| Crystal | Symmetry | Functional | Remark | Result |
|---|---|---|---|---|
| Y3Pt2Ni | P21/m | MACE-MPA-0 (machine-learned potential) | - | Voigt–Reuss–Hill shear modulus 31.04 GPa; Hill Young's modulus E_H 83.69 GPa; Poisson's ratio (Hill) 0.348; longitudinal acoustic velocity (polycrystalline average) 3.839 km/s; aggregate shear-wave velocity V_S 1.853 km/s; Debye temperature Θ_D from the average sound velocity 221.6 K |
| Y4HfZr2O12 | P-1 | SevenNet-l3i5+D3(BJ) (machine-learned potential) | - | Voigt–Reuss–Hill shear modulus 74.76 GPa; Hill Young's modulus E_H 194.3 GPa; maximum zone-centre phonon frequency ω_max of the modelled cell 711.0 cm^-1; energy relative to the composition-weighted average of Y4Zr3O12 and Y4Hf3O12 in their P-1 forms -4.030 meV atom⁻¹; Poisson's ratio (Hill) 0.300; longitudinal acoustic velocity (polycrystalline average) 6.623 km/s |
| Ag2PdSnF8 | P-1 | SevenNet-0 (machine-learned potential) | doubtful: it relaxed to a cell whose proportions differ from the given one's by over 8% | Voigt–Reuss–Hill shear modulus 6.99 GPa; Hill Young's modulus E_H 19.61 GPa; Poisson's ratio (Hill) 0.403; longitudinal acoustic velocity (polycrystalline average) 2.972 km/s; aggregate shear-wave velocity V_S 1.197 km/s; Debye temperature Θ_D from the average sound velocity 157.5 K |
| Ag2AsS3 | Imm2 | PBEsol | - | Voigt–Reuss–Hill shear modulus 14.88 GPa; Hill Young's modulus E_H 41.13 GPa; Poisson's ratio (Hill) 0.383; longitudinal acoustic velocity (polycrystalline average) 3.980 km/s; aggregate shear-wave velocity V_S 1.736 km/s; Debye temperature Θ_D from the average sound velocity 209.3 K |
| CuAgZnSiSe2Te2 | C2 | PET-OMAD-S (machine-learned potential) | - | Voigt–Reuss–Hill shear modulus 20.33 GPa; Hill Young's modulus E_H 54.55 GPa; maximum zone-centre phonon frequency ω_max of the modelled cell 358.6 cm^-1; energy relative to the composition-weighted average of Cu2ZnSiSe2Te2 and Ag2ZnSiSe2Te2 in their Fmm2 forms 4.178 meV atom⁻¹; Poisson's ratio (Hill) 0.341; longitudinal acoustic velocity (polycrystalline average) 3.856 km/s |
| Ca2SCl2 | R-3m | rev-vdW-DF2 | - | Voigt–Reuss–Hill shear modulus 14.37 GPa; Hill Young's modulus E_H 36.08 GPa; C11 68.76 GPa; C12 17.32 GPa; C13 11.53 GPa |
| Ti3W2Zn | P4/mmm | PET-OMat-S (machine-learned potential) | - | Voigt–Reuss–Hill shear modulus 33.64 GPa; Hill Young's modulus E_H 93.41 GPa; C11 179.1 GPa; C12 138.1 GPa; C13 116.6 GPa; C33 160.9 GPa |
| HfCo2B2 | I4/mmm | SevenNet-0 (machine-learned potential) | - | Voigt–Reuss–Hill shear modulus 78.47 GPa; Hill Young's modulus E_H 214.5 GPa; C11 315.1 GPa; C12 224.6 GPa; C13 231.4 GPa; C33 442.5 GPa |